Task: estimate the r2SCAN result for Lu2MoO6 (space group C2/c).
Answer: energy of formation -3.2 eV per atom

Q: What does r2SCAN give for GdRh2 (space group Fd-3m)?
A: The bulk modulus is 163 GPa.